Simulation summary

Formula; Space group; System; Method; Result; measured
As₅P₃; P3m1; +2% axial strain in the [112̄0] direction; r²SCAN+D3(BJ); frequency of the lowest Γ-point optical mode (negative values denote imaginary frequencies) 82.61 cm-1; -
L12 NbRu₃; -; (111)-plane biaxial strain: -0.8%; HSE06; frequency of the lowest Γ-point optical mode (negative values denote imaginary frequencies) 136.1 cm-1; -
H3SBr; R3m; +3% uniaxial strain along [1-100], other dimensions held; HSE06+D3; frequency of the lowest Γ-point optical mode (negative values denote imaginary frequencies) 92.56 cm-1; -
lithium niobate-type magnesium titanate; -; -1% axial strain in the [0001] direction; r2SCAN; "frequency of the lowest Γ-point optical mode (negative values denote imaginary frequencies) 254.5 cm-1; lattice thermal conductivity at 300 K, averaged over x, y and z 13.48 W/m·K; in-plane (⊥ c) lattice thermal conductivity at 300 K 13.55 W/m·K; phonon thermal conductivity along the c-axis at 300 K 13.33 W/m·K; Tr(κL)/3 at 300 K with zero isotopic mass variance 13.65 W/m·K"; unstrained MgTiO3 (R-3): thermal conductivity = 6.7 W/(m K) (ceramic, 298 K, 1.7% porosity)
HfS₈Si₂Ti; I4̄m2; -; PBEsol; frequency of the lowest Γ-point optical mode (negative values denote imaginary frequencies) -56.08 cm-1; -
RbAlSe2; I4/mcm; -; PET-OMAD-S (machine-learned potential); "frequency of the lowest Γ-point optical mode (negative values denote imaginary frequencies) 57.11 cm-1; lattice thermal conductivity at 300 K, averaged over x, y and z 2.352 W/m·K; in-plane (⊥ c) lattice thermal conductivity at 300 K 1.015 W/m·K; phonon thermal conductivity along the c-axis at 300 K 5.025 W/m·K; Tr(κL)/3 at 300 K with zero isotopic mass variance 2.387 W/m·K"; -
CuGa₂Rh; I4̄m2; -; HSE06; frequency of the lowest Γ-point optical mode (negative values denote imaginary frequencies) 87.58 cm-1; -
SbSe; P3̄m1; -; LDA; frequency of the lowest Γ-point optical mode (negative values denote imaginary frequencies) 25.63 cm-1; -
Mo₄Nb₃Ta; P4/mmm; -; PET-MAD-S 1.6 (machine-learned potential); frequency of the lowest Γ-point optical mode (negative values denote imaginary frequencies) 56.19 cm-1; -
GaPtRh₂; Cmmm; -; PET-MAD-S 1.6 (machine-learned potential); frequency of the lowest Γ-point optical mode (negative values denote imaginary frequencies) -26.51 cm-1; -
NiAg2Si; I4/mmm; -; HSE06; frequency of the lowest Γ-point optical mode (negative values denote imaginary frequencies) -95.27 cm-1; -
Rh₇V; Fm3̄m; -; PET-MAD-S 1.6 (machine-learned potential); frequency of the lowest Γ-point optical mode (negative values denote imaginary frequencies) 79.47 cm-1; -
I₂OS; P2₁/m; -; rVV10; frequency of the lowest Γ-point optical mode (negative values denote imaginary frequencies) 29.54 cm-1; -
CdNiC2O6; R-3; +2% biaxial strain in the (0001) plane, other dimensions held; r2SCAN; frequency of the lowest Γ-point optical mode (negative values denote imaginary frequencies) 133.6 cm-1; -
Cu2InGaSe4; I-42m; -; MACE-MPA-0+D3(BJ) (machine-learned potential); frequency of the lowest Γ-point optical mode (negative values denote imaginary frequencies) 50.35 cm-1; -
Hg₂MgS₆Zn₃; Cm; -; HSE06; frequency of the lowest Γ-point optical mode (negative values denote imaginary frequencies) 26.07 cm-1; -
BeSe; P4/nmm; -0.5% uniaxial strain along [100]; rVV10; frequency of the lowest Γ-point optical mode (negative values denote imaginary frequencies) 125.1 cm-1; -
MgAg2SiS4; I-42m; -; HSE06; frequency of the lowest Γ-point optical mode (negative values denote imaginary frequencies) 54.73 cm-1; -
GeLu₂Rh₃; R3̄m; -; PBEsol; "frequency of the lowest Γ-point optical mode (negative values denote imaginary frequencies) 58.02 cm-1; phonon-limited in-plane resistivity ρab at 300 K 48.24 micro-ohm cm; phonon-limited resistivity along the c axis at 300 K 15.63 micro-ohm cm; electron-phonon coupling constant λ 0.538; electronic MFP λe (T = 300 K) 5.277 nm"; -
AlGaS₆Sb₂; R3m; -; PET-OMAD-S+D3(BJ) (machine-learned potential); frequency of the lowest Γ-point optical mode (negative values denote imaginary frequencies) 31.51 cm-1; -
AlAs₃B₄N₂; R3m; -; PET-OMAD-S (machine-learned potential); frequency of the lowest Γ-point optical mode (negative values denote imaginary frequencies) 45.47 cm-1; -
AlInTe₂; C2/m; -; PBEsol; frequency of the lowest Γ-point optical mode (negative values denote imaginary frequencies) -35.08 cm-1; -
InSi₂SrZn; Imm2; -; HSE06; frequency of the lowest Γ-point optical mode (negative values denote imaginary frequencies) 64.92 cm-1; -
InLuO₈Ta₂; Cm; -; SevenNet-0 (machine-learned potential); frequency of the lowest Γ-point optical mode (negative values denote imaginary frequencies) 53.26 cm-1; -